DFT results

We ran r2SCAN on La5Co2Ge (space group I4/mcm, #140) and found that its bulk elastic modulus is 46 GPa.
We ran r2SCAN+rVV10 shifted to the HSE06 gap on AuRuF6 (space group C2/m) and found that its zero-frequency electronic refractive index is 2.45, its optical dielectric constant is 6.00, its index of refraction at 589 nm is 2.41, its optical anisotropy Δn in the long-wavelength limit is 0.704, its birefringence at 589 nm is 0.999 and its threshold energy for direct absorption of 1 per micrometer is 1.28 eV.
When CaRu2GeAs (space group I4mm, #107) is calculated with r2SCAN (remark: metallic, and in good metals electrons carry most of the heat), the electronic part of the thermal conductivity at room temperature derived from the electrical resistivity via the W–F law is 24 W m⁻¹ K⁻¹, the B/G ratio is 1.86, the longitudinal sound velocity is 5.22 km/s, the shear-wave speed cs is 2.92 km/s, the vm is 3.25 km/s, the T_Debye is 370 K and the minimum phonon thermal conductivity is 0.90 W m⁻¹ K⁻¹.
When Sr4InSi (space group C2/c, #15) is calculated with r2SCAN, the crystal density is 3.56 g/cm3.
We ran r2SCAN on HfNiAuAl (space group P-3m1, #164) and found that its bare plasma frequency ωpl is 3.47 eV, its rms Fermi velocity ⟨v_F²⟩^(1/2) is 4.17 ×10⁵ m/s, its ρ0λ product is 18.6 ×10⁻¹⁶ Ω m², its minimum unscreened plasma frequency is 2.31 eV, its largest intraband plasma frequency is 3.92 eV and its resistivity × MFP along the best axis is 15.5 ×10⁻¹⁶ Ω m².
We ran r2SCAN+U on CePu2O4 (space group Fd-3m, #227) and found that its oxygen electric field gradient (Vzz) is -0.44 ×10²¹ V/m², its asymmetry parameter η of the O EFG tensor is 0.31, its O quadrupolar coupling magnitude is 0.271 MHz and its highest O NQR frequency is 0.080 MHz.
We ran r2SCAN on RuOF (space group P42/m, #84) and found that its shortest Ru–O bond length is 1.89 angstrom and its shortest Ru–F bond length is 2.12 angstrom.
We ran r2SCAN+rVV10 on ZrSeCl (space group Pmmn, #59) and found that its R(450 nm) is 21 %, its R(550 nm) is 18 %, its R(633 nm) is 39 % and its R(650 nm) is 39 %.